Computed values

Crystal, Space group, Case, Functional, Remark, Result
amorphous InGaZnO4 (cooled at 3 K/ps), -, "Zn atom (bonded to 4 O; 2.54 Å from the defect) at interstitial H (charge -1; as a hydroxyl; nearest metals Ga at 2.4 Å, Ga at 2.5 Å, Zn at 2.5 Å, Ga at 2.6 Å and In at 2.7 Å)", r²SCAN, "not checked against measurements; a learned potential made the glass; metals trap two of the electrons, and in HSE06 such forms are almost never as stable as charge +1; includes a lasting rearrangement of the glass; without the cell's charged background, about 0.2 eV higher per unit of positive charge; with the core hole its sign may differ", "initial-state chemical shift of the Zn 1s binding energy from its mean in the defect-free film 0.21 eV; Zn 1s binding energy shift in the initial-state approximation, relative to the same atom without the defect 0.28 eV"
α-quartz SiO2, P3221, "B on Si's site next to S on O's site, charge 0, C1 symmetry, local vibrational mode: the 2nd highest of 4", PBEsol at r2SCAN's lattice, "its lab check passed, but had no case like this", harmonic wavenumber 1221 cm⁻¹